When the aqueous-phase H₂O₂ oxidation of the Si-Si bond in SiH₂-Si on a silicon (100) surface modeled by an edge of a ten-atom silicon cage with H termination (3 additional explicit water molecules, 1 M etchant, stepwise oxidation) is calculated with r2SCAN-D4/SMD//B3LYP-D4 (remark: this method missed its lab check; in ωB97M-V/SMD it lies below a neighboring minimum, so is no barrier from that side), the ΔG(separated reactants → TS1) for Si-O formation with 2 H transfers at 25 °C is 85.6 kJ mol⁻¹. We ran ωB97M-V/SMD//B3LYP-D4 on GeH(SiH₃)F–SiH₃ + H2O (aqueous Ge–Si cleavage, SiGe cluster model) (associative reaction in pure water with 3 more waters included explicitly) (remark: this method missed its lab check; no saddle was found, so a constrained structure stands in for it) and found that its first transition-state free energy referenced to the reactants at infinite separation (germanium–oxygen bond formation, 25 °C) is 24.0 kJ mol⁻¹. We ran r2SCAN-D4/SMD//B3LYP-D4 on the SiH₃-SiH₃ + HF reaction in water (Si–Si cleavage, cluster model of Si) (explicit solvation by 3 further H2O, 1 mol dm⁻³ etchant, by an associative mechanism) (remark: this method missed its lab check; in ωB97M-V/SMD it lies below a neighboring minimum, so is no barrier from that side) and found that its ΔG(separated reactants → TS1) for Si-F formation with 2 H transfers at 25 °C is 77.9 kJ mol⁻¹. We ran r2SCAN-D4/SMD//B3LYP-D4 on Si–Ge scission in SiGe by F⁻(aq) with NH₄⁺(aq) (cluster model: SiH₂(GeH₃)-GeH₃) (3 extra explicit H2O, [preassociated etchant] = 1 M, direct route, no adduct) (remark: this method missed its lab check; no saddle was found, so a constrained structure stands in for it) and found that its ΔG‡ of the first step (concerted Si–F formation and Si–Ge cleavage) measured from the separated reactants at 25 °C is 102.7 kJ mol⁻¹ and its ΔG‡(TS2) with respect to the separated reactants for Si–O bond formation at 25 °C is 84.0 kJ mol⁻¹. We ran LC-ωPBE-D3(BJ)/SMD//B3LYP-D4 on the Ge(GeH₃)(SiH₃)(OH)-GeH₃/F⁻ etch reaction (SiGe cluster model, Ge-Ge bond breaking, aqueous) (direct mechanism with no adduct intermediate, 3 additional explicit waters, etchant concentration 1 mol/L) (remark: this method missed its lab check; the vibrations don't confirm a saddle) and found that its Gibbs free energy change from the isolated reactants to the first transition state, where the germanium–fluorine bond forms and the germanium–germanium bond breaks, at 25 °C is 146.1 kJ mol⁻¹. We ran LC-ωPBE-D3(BJ)/SMD//B3LYP-D4 on the aqueous cleavage of the Ge-Ge bond of GeH2(GeH3)-GeH3 (a cluster model of germanium) by NH3 (3 further explicit waters, etchant at 1 mol/L, direct path with no adduct) (remark: this method missed its lab check; no saddle was found, so a constrained structure stands in for it; in ωB97M-V/SMD it lies below a neighboring minimum, so is no barrier from that side) and found that its Gibbs free energy change from the isolated reactants to the first transition state, where the germanium–nitrogen bond forms and the germanium–germanium bond breaks, at 25 °C is 147.6 kJ mol⁻¹. When H₃O⁺-mediated Si–O bond hydrolysis in Si(OH)₃–OSi(OH)F₂ (SiO₂ cluster model) in aqueous solution (explicit solvation by 3 further H2O, 1 mol dm⁻³ etchant, by an associative mechanism) is calculated with ωB97M-V/SMD//B3LYP-D4 (remark: this method missed its lab check; in ωB97M-V/SMD it lies below a neighboring minimum, so is no barrier from that side; probably too high, as the hydronium must stay beside the bond), the first transition-state free energy referenced to the reactants at infinite separation (silicon–oxygen bond formation, 25 °C) is 65.3 kJ mol⁻¹, the ΔG(separated reactants → TS2) at 25 °C (H transfer) is 82.1 kJ mol⁻¹ and the Gibbs free energy change from the isolated reactants to the third transition state (coupled Si-O cleavage and H transfer) at 25 °C is 83.7 kJ mol⁻¹. We ran DLPNO-CCSD(T)/CBS//B3LYP-D4 plus ωB97M-V/SMD solvation on Si-Si oxidation in the Si(SiH₃)(OH)₂-SiH₃ silicon cluster model by H₂O₂(aq) (3 additional explicit water molecules, 1 M etchant, stepwise oxidation) (remark: this method missed its lab check; in ωB97M-V/SMD it lies below a neighboring minimum, so is no barrier from that side) and found that its activation free energy ΔG‡ from the isolated reactants to TS1 at 25 °C (H transfer with formation of the Si-O bond) is 79.0 kJ mol⁻¹. When the aqueous-phase germanium–silicon bond oxidation of Ge(OSiH₃)₃-SiH₃ (a model cluster for SiGe covered by its native oxide) with H₂O₂ as the oxidant (3 additional explicit water molecules, 1 M etchant, stepwise oxidation) is calculated with ωB97M-V/SMD//B3LYP-D4 (remark: this method missed its lab check; in ωB97M-V/SMD it lies below a neighboring minimum, so is no barrier from that side), the activation free energy ΔG‡ from the isolated reactants to TS1 at 25 °C (H transfer with formation of the Si-O bond) is 64.5 kJ mol⁻¹. When the aqueous oxidation of the Si-Ge bond of SiH2(OH)-Ge(SiH3)3 (a cluster model of SiGe) by H2O2 (3 further explicit waters, etchant at 1 mol/L, multistep oxidation) is calculated with LC-ωPBE-D3(BJ)/SMD//B3LYP-D4 (remark: this method missed its lab check; in ωB97M-V/SMD it lies below a neighboring minimum, so is no barrier from that side), the activation free energy ΔG‡ from the isolated reactants to TS1 at 25 °C (H transfer with formation of the Si-O bond) is 73.0 kJ mol⁻¹ and the G_rel of the 2nd TS (2 H transfers, T = 25 °C, zero at isolated reactants) is 70.8 kJ mol⁻¹. When the aqueous cleavage of the Ge-Ge bond of GeH2(GeH3)-GeH3 (a cluster model of germanium) by water (helped by F⁻) (direct mechanism with no adduct intermediate, 3 additional explicit waters, etchant concentration 1 mol/L) is calculated with r2SCAN-D4/SMD//B3LYP-D4 (remark: this method missed its lab check; no saddle was found, so a constrained structure stands in for it), the free energy of the first transition state (Ge–O bond formation, Ge–Ge bond breaking and hydrogen transfer) with respect to the isolated reactants at 25 °C is 146.6 kJ mol⁻¹. When the aqueous cleavage of the Si-O bond of SiF2-O in the ring SiF2O(SiH2O) (a cluster model of strained SiO2) by F⁻ (3 further explicit waters, etchant at 1 mol/L, associative path) is calculated with DLPNO-CCSD(T)/CBS//B3LYP-D4 plus ωB97M-V/SMD solvation (remark: this method missed its lab check; no saddle was found, so a constrained structure stands in for it; in ωB97M-V/SMD it lies below a neighboring minimum, so is no barrier from that side), the first transition-state free energy referenced to the reactants at infinite separation (silicon–fluorine bond formation, 25 °C) is 36.5 kJ mol⁻¹. We ran LC-ωPBE-D3(BJ)/SMD//B3LYP-D4 on the aqueous cleavage of the Si-O bond of Si(CH(CH3)2)(OH)2-OSiH3 (a cluster model of a low-k film or a silane's monolayer) by acid hydrolysis with H3O⁺ (explicit solvation by 3 further H2O, 1 mol dm⁻³ etchant, by an associative mechanism) (remark: this method missed its lab check; in ωB97M-V/SMD it lies below a neighboring minimum, so is no barrier from that side; probably too high, as the hydronium must stay beside the bond) and found that its ΔG(separated reactants → TS1) for Si-O formation with 2 H transfers at 25 °C is 95.5 kJ mol⁻¹ and its free-energy change from the separated reactants to the second transition state (Si–O bond scission accompanied by hydrogen transfer) at 25 °C is 93.1 kJ mol⁻¹. When the aqueous oxidation of the Ge-Si bond of Ge(OSiH3)(SiH3)2-SiH3 (a cluster model of SiGe under its native oxide) by H2O2 (3 further explicit waters, etchant at 1 mol/L, multistep oxidation) is calculated with ωB97M-V/C-PCM//B3LYP-D4 (remark: this method missed its lab check; in ωB97M-V/SMD it lies below a neighboring minimum, so is no barrier from that side), the activation free energy ΔG‡ from the isolated reactants to TS1 at 25 °C (H transfer with formation of the Si-O bond) is 67.9 kJ mol⁻¹. We ran LC-ωPBE-D3(BJ)/SMD//B3LYP-D4 on the attack of aqueous HF on Si(GeH₃)₂(SiH₃)–H (molecular model of SiGe) with Si–H bond rupture (explicit solvation by 3 further H2O, 1 mol dm⁻³ etchant, by an associative mechanism) (remark: this method missed its lab check; in ωB97M-V/SMD it lies below a neighboring minimum, so is no barrier from that side) and found that its ΔG(separated reactants → TS1) for Si-F formation with 2 H transfers at 25 °C is 85.1 kJ mol⁻¹. When Ge-H oxidation of GeF₃-H by HO₂⁻(aq) (3 additional explicit water molecules, 1 M etchant, stepwise oxidation) is calculated with r2SCAN-D4/SMD//B3LYP-D4 (remark: this method missed its lab check; no saddle was found, so a constrained structure stands in for it; in ωB97M-V/SMD it lies below a neighboring minimum, so is no barrier from that side), the first transition-state free energy referenced to the reactants at infinite separation (germanium–oxygen bond formation, 25 °C) is 25.0 kJ mol⁻¹.